DFT results

At the r²SCAN+rVV10 level, Ru2Co2PtNi (space group P4/mmm, no. 123) (remark: doubtful: it includes the strain energy of another functional's geometry) shows a formation energy of 0.1 eV/atom.
According to revTPSS, Mg2NiAu3 (space group R-3m, no. 166) (remark: doubtful: it includes the strain energy of another functional's geometry) has a formation energy of -0.2 eV/atom.
According to PET-OMat-S+D3(BJ) (machine-learned potential), ZnSbI (space group Cmcm, no. 63) has a formation energy of -0.4 eV/atom.
At the TM level, Mn2Fe4Al3In3 (space group I4/mmm) (remark: doubtful: it includes the strain energy of another functional's geometry) shows a formation energy of 0.0 eV/atom.
At the r²SCAN+D3(BJ) level, InGaSSe (space group Pm, no. 6) shows a formation energy of -0.7 eV/atom.
At the HSE06 hybrid DFT level, RbPbSbCl6 (space group P312, no. 149) shows a formation energy of -1.3 eV/atom.
At the r2SCAN meta-GGA level, Sc3Pb (space group P63/mmc) shows a formation energy of -0.4 eV/atom.
At the RPA@r²SCAN level, ZrSSe (space group P63mc, no. 186) shows a formation energy of -1.7 eV/atom.
According to DFT-LDA, ordered Mg0.2Zn0.8O (space group I-4, no. 82) has a formation energy of -2.1 eV/atom.
At the MS-PBEl level, ScPt2In (space group P4/mmm, no. 123) shows a formation energy of -0.9 eV/atom.
At the DFT-LDA level, HfSn4S6Se4 (space group P3m1, no. 156) (remark: doubtful: it includes the strain energy of another functional's geometry) shows a formation energy of -0.7 eV/atom.
At the WC level, PbLaKSeTe2 (space group Cmcm, no. 63) (remark: doubtful: it includes the strain energy of another functional's geometry) shows a formation energy of -1.1 eV/atom.
At the PET-MAD-S 1.6 (machine-learned potential) level, Pb4CdTeSe4 (space group I4/m, no. 87) shows a formation energy of -0.6 eV/atom.
According to RPA@r²SCAN, VRu3B (space group Pm-3m) has a formation energy of -0.1 eV/atom.
According to mBEEF, AgAuSn8 (space group C222) has a formation energy of 0.0 eV/atom.
At the rMS-RPBEl level, CoAl2Si (space group P63/mmc, no. 194) shows a formation energy of -0.3 eV/atom.